Simulation summary

- hexagonal ordered CaCuP₀.₅As₀.₅ (P-6m2, #187), uniaxial [1-100] strain of -0.8%: MACE-MPA-0 (machine-learned potential) strain energy per atom 0.504 meV/atom, longitudinal stress in uniaxial tension (+) or compression (−) -1.036 GPa